Calculated properties

Compound & Method & Remark & Result \\
\hline
gas-phase dissociative electron attachment e⁻ + V(vinyl)Cl3 → VCl3 + C2H3⁻ & ωB97M-V//ωB97X-D3(BJ) & not checked against measurements; unsure, as CCSD(T) disagrees & thermochemical threshold energy at 0 K 1.27 eV \\
(31-44) twin boundary of WC-structured MoP & RPBE & not checked against measurements & work of separation 2.20 J/m² \\